formula	case	method	remark	result
amorphous In-Ga oxide (In:Ga = 1:5)	O atom (bonded to 1 In and 2 Ga; 2.97 Å from the defect) at an O vacancy (charge +2; the missing O was bonded to 3 Ga; nearest metals Ga at 2.0 Å, Ga at 2.1 Å, Ga at 2.5 Å, In at 3.0 Å and Ga at 3.3 Å)	r2SCAN	not checked against measurements; a learned potential made the glass; without the cell's charged background, about 0.2 eV higher per unit of positive charge; with the core hole its sign may differ	initial-state O 1s binding-energy shift (relative to its element's mean in the defect-free film) -0.24 eV; initial-state O 1s binding-energy shift (relative to the same atom without the defect) 0.34 eV
the gas-phase dissociation ZrF(OH) → ZrF + OH	-	ωB97M-V//ωB97X-D3(BJ)	not checked against measurements; a ground state's spin is unsure	bond dissociation energy at 0 K 5.40 eV